Computed values

r²SCAN+D3(BJ) run on rhombohedral Ga2In2S3Se (No. 160), -1% (0001) biaxial strain finished: V/N = 24.4 Å^3/atom